Q: What does RPBE//rev-vdW-DF2 give for the reaction CH3C(C)C(CH)(CH3)O* → CH3C(C)C(C)(CH3)O* + H* on Ru(0001) (remark: not checked against measurements)?
A: The reaction energy (each species adsorbed separately) is -0.34 eV.

Q: What does r²SCAN-D4//ωB97X-D3(BJ) give for the AlHF₂···AlH₂F product complex formed by gas-phase ligand exchange between AlF₃ and AlH₃ (in the singlet electronic state) (remark: not checked against measurements)?
A: The enthalpy at 298 K relative to the separated reactants is -213.7 kJ/mol.

Task: estimate the DD-PBE0 on HSE06 geometries result for Hf on In's site next to a vacancy of Zn in InGaZnO4 (P2/m) (Ga and Zn ordered in rows, charge 0, spin 1/2, on the In site with 6 O at a mean 2.19 Å, about C1 symmetry, nucleus: Ga with 5 O at 1.87 to 2.18 Å, 1.89 Å from the atom with the most spin) (remark: this charge is never the stable one; the isotropic part lacks core polarization).
Answer: isotropic ⁶⁹Ga hyperfine coupling a -97.4 MHz and axial ⁶⁹Ga hyperfine coupling b (A∥ = a + 2b) -1.08 MHz

Q: What does rev-vdW-DF2 give for the reaction Mo(N(CH3)2)4* → Mo(CH3NCH2)(N(CH3)2)3* + H* on Mo(110) precovered with 4.6 H per nm² (slab cell with a surface area of 1.75 nm²)?
A: The C-H distance in the transition state (breaking bond) is 1.48 Å, the magnitude of the transition state's imaginary frequency (rigid slab) is 1060 cm-1, the net Bader charge on the adsorbate in the transition state is -0.75 e and the zero-point correction to the forward barrier is -0.15 eV.

Q: What does HSE06-D3(BJ)//r²SCAN+rVV10 give for the reaction Hf* + 4 F* + 2 pyridine(g) → HfF4(py)2(g) (py = pyridine) at the added Hf atom (originally bonded to 6 F) on HfF₄(100) with a single HfF₄ unit added (1.52 nm² slab cell) (remark: not checked against measurements)?
A: The overall reaction energy per atom removed is -0.43 eV.

Task: estimate the scalar-relativistic CCSD(T) result for the H + Xe system (two neutral atoms in free space) (pair energy minus the sum of the isolated-atom energies, lowest state found) (remark: not checked against measurements).
Answer: interaction energy (0.05 Å apart) 10035.7 eV, interaction energy (0.07 Å apart) 6263.0 eV, interaction energy (0.1 Å apart) 3635.1 eV, interaction energy (0.125 Å apart) 2519.6 eV, interaction energy (0.15 Å apart) 1846.8 eV and interaction energy (0.2 Å apart) 1109.5 eV

Task: estimate the HSE06 band edges on the r²SCAN+rVV10 line-up result for the Ag(001)/P4mm-PbZr₀.₅Ti₀.₅O₃(001)/Ag(001) junction in short circuit (17 cation planes thick, ending in (Zr,Ti)O2, ordered alloy, fcc Ag strained to fit the film, abrupt single-domain model) (remark: this method missed its lab check; sensitive to the k-mesh; a band edge is near the Fermi level in r2SCAN+rVV10, so carriers may spill into the film).
Answer: electron barrier (interface that the polarization points away from) 2.10 eV, electron barrier (interface that the polarization points toward) 0.51 eV, hole barrier (interface that the polarization points away from) 1.45 eV and hole barrier (interface that the polarization points toward) 3.04 eV

Task: estimate the r²SCAN-D4//ωB97X-D3(BJ) result for the gas-phase dissociative electron attachment e⁻ + Mo(NtBu)2(NMe2) → Mo(NtBu)(NMe2)⁻ + NtBu (remark: not checked against measurements).
Answer: thermochemical threshold energy at 0 K 4.25 eV